{"formula": "Sc₂OS₂", "sg": "P4/nmm, No. 129", "xc": "TM", "computed band gap [eV]": 0.00}
{"formula": "Sn₂NbPbO₆", "sg": "P4mm, No. 99", "xc": "HSE06", "computed band gap [eV]": 0.00}